Simulation summary

TlAuNAs (R3m) (at 3 GPa) was studied in PET-OMat-S (machine-learned potential), where its volume equals 20.4 A^3/atom.
Within DFT (LDA), alpha-Cr (remark: doubtful) is found to have an incompressibility of 314 GPa. Experiment gives it a bulk modulus of 160 GPa (298 K).
Within PET-MAD-S 1.6 (machine-learned potential), ordered CdSe₀.₈Te₀.₂ (I4̄m2) is found to have a lowest zone-centre optic mode frequency (negative when imaginary) of 32.91 cm^-1.
Mo4S5Se3 (Pm) (-2.4% biaxial strain in the (001) plane) was studied in DFT-PBEsol, where its calculated energy gap equals 0.77 eV.
Within DFT-PBEsol, AgCrS₂ (C2/m) is found to have a lattice parameter along the a axis of 14.77 Å, a b-axis lattice constant of 3.430 Å, a unit cell dimension c of 5.743 Å, a calculated density of 5.169 g/cc, a mean NN distance of 2.344 Å and a lattice parameter β (conventional cell) of 98.34 degrees.
Within GFN1-xTB (tight binding), GaAl₅As₆ (Pmm2) is found to have a volume of 22.1 A^3/atom.
Within DFT-PBEsol, YAlO₃ (R3̄c) ((0001) plane strained biaxially by +1.5%) (remark: without LO-TO splitting) is found to have a highest phonon wavenumber at q = 0 (without LO–TO splitting) of 734 cm^-1.
Within DFT-PBEsol, RuCo (Pm3̄m) (remark: doubtful) is found to have a N(E) within ~0.2 eV of E_F of 1.709 states/eV per atom.
Within DFT (LDA), TiGeSi₂O₈ (P3m1) (at 15 gigapascals) (remark: doubtful) is found to have a conduction-band effective mass of 4.48 mₑ.
YScBN3 (Imm2) was studied in DFT-PBEsol, where its lowest zone-centre optic mode frequency (negative when imaginary) equals -730.6 cm^-1.
InB₃N₃As (Pmm2) was studied in PBE+D3(BJ), where its volume equals 12.8 A^3/atom.
Within r2SCAN0, ordered Sn₀.₅Si₀.₅O₂ (P2) (in the TiSiO₄ lattice) is found to have a calculated energy gap of 5.70 eV.